Calculated properties

phonons alone in r2SCAN, at 300 K predicts that Zr3O [Cmmm] has an electron λ_mfp (300 K, r2SCAN) of 7.3 nm.

phonons alone in r2SCAN, at 300 K predicts that HfTi2C3 [Immm] has an electron λ_mfp (300 K, r2SCAN) of 18.8 nm.